{"compound": "HfTb2Cs2Te6", "space_group": "C2/m", "method": "r2SCAN+rVV10 shifted to the HSE06 gap", "remark": "4f levels left out", "calculated absorption onset relative to the band gap [eV]": 0.75, "direct-transition absorption onset at α = 10 × 10⁴ cm⁻¹ [eV]": 2.33, "α_direct at λ = 589 nm [per μm]": 0.27, "limiting efficiency of a 0.5-micrometre-thick solar cell based on the direct absorption spectrum [%]": 11.7}
{"compound": "V5Pr4Si4O22", "space_group": "P-1", "method": "r2SCAN+U shifted to the HSE06 gap", "remark": "4f levels left out", "calculated absorption onset relative to the band gap [eV]": 0.00, "direct-transition absorption onset at α = 10 × 10⁴ cm⁻¹ [eV]": 1.36, "α_direct at λ = 589 nm [per μm]": 11, "limiting efficiency of a 0.5-micrometre-thick solar cell based on the direct absorption spectrum [%]": 32.5}